DFT results

## CsIBr (Cm), Cm order with 25% unlike pairs
HSE06 results
energy relative to the Cm order with 100% unlike pairs: 19.89 meV/atom